Computed values

Al3PAs2 in P3m1, no. 156 / DFT (PBE) / atomic volume 22.6 A^3/atom
Sn4C3Ge(11-20) surface in R3m, no. 160, 7.5 Å thin film / PBE+D3(BJ) / conduction band minimum below the vacuum level 4.26 eV